Computed values

## gaseous Ru(Me-amd)2(CO)2⁺, doublet, cation of: dicarbonylbis(N,N'-dimethylacetamidinato)ruthenium
ωB97X-D3(BJ) results
shortest Ru-N distance (center to ligand): 2.012 Å
longest Ru-N distance (center to ligand): 2.136 Å
shortest Ru-C distance (center to ligand): 1.891 Å
longest Ru-C distance (center to ligand): 1.942 Å
C-Ru-C angle: 92 degrees
smallest C-Ru-N angle: 90 degrees

## gaseous Ru(tBu-amd)2(CO)2, tBu-amd: N,N'-di-tert-butylacetamidinato
PBE0-D3(BJ) results
shortest Ru-N distance (centre to ligand): 2.116 Å
longest Ru-N distance (centre to ligand): 2.152 Å
Ru-C distance (centre to ligand): 1.851 Å
intrinsic atomic orbital charge on the central Ru: 0.79 e
Bader charge on the central Ru: 1.21 e